Computed values

According to r²SCAN, the (100) surface of WRhPt (I4mm) (4.1 Å film) has an E_vac − EF of 4.6 eV.